DFT results

Task: estimate the hybrid DFT (HSE06) result for a (11-20)-oriented surface of rhombohedral Al$_{2}$NP (#160) (6.9 Å film).
Answer: ionization energy 5.75 eV

Q: What does DFT (PBEsol) give for hexagonal Cr$_{2}$SbTe (#187)?
A: The density of states within about 0.2 eV of the Fermi level is 0.627 states/eV per atom, the mean Fermi velocity is 3.900 10⁵ m/s, the spin polarisation near the Fermi level is 27.11 % and the largest spin moment on one atom is 2.889 μB.

Q: What does HSE06@PBE give for a (110)-oriented surface of tetragonal ordered Cd$_{0.5}$Zn$_{0.5}$Te (#122) (11.1 Å film)?
A: The theoretical band gap is 2.25 eV.

Q: What does DFT (LDA) give for a (100)-oriented film of VO$_{2}$ (vanadium(IV) oxide) (about 11 Å thick)?
A: The density of states within about 0.2 eV of the Fermi level is 0.648 states/eV per atom.

Q: What does LAK give for tetragonal Hf$_{2}$GeSiO$_{8}$ (#82)?
A: The mean electron effective mass is 1.43 m_e.

Q: What does LAK give for a (001)-oriented surface of rock-salt tin(II) selenide (#225) (9.0 Å film) (remark: doubtful: it includes the strain energy of another functional's geometry)?
A: The surface energy is 0.18 J/m2.

Task: estimate the PBE0@PBE result for a (010)-oriented surface of alpha-PbO2-type germanium oxide (#60) (5.4 Å film).
Answer: ionization energy 9.51 eV

Task: estimate the DFT (PBEsol) result for a (010)-oriented surface of monoclinic Hf$_{4}$ZnSn (#12) (5.4 Å film).
Answer: work function 3.66 eV

Q: What does DFT (r2SCAN) give for the neutral point defect C$_{\mathrm{i}}$ in trigonal Hf$_{2}$TiC$_{3}$ (#164) (24-atom cell, from the pure elements)?
A: The formation energy is 3.23 eV.

Q: What does DFT (PBE) give for a (110)-oriented surface of C49 zirconium disilicide (10.7 Å film) (remark: doubtful: it includes the strain energy of another functional's geometry)?
A: The surface energy is 1.81 J/m2.

Q: What does DFT (PBE) give for CdCuSeSO8 (Cm)?
A: The density of states within about 0.4 eV of the Fermi level is 0.184 states/eV per atom, the spin polarisation near the Fermi level is -76.26 % and the largest spin moment on one atom is 0.636 μB.

Q: What does rev-vdW-DF2 give for an atomically thin sheet of monoclinic ordered MoS$_{1.5}$Se$_{0.5}$ (#11) (2 layers)?
A: The mean distance to the nearest neighbour is 2.429 Å, the height between the outermost atoms is 9.587 Å and the mean spacing of the layers is 6.393 Å.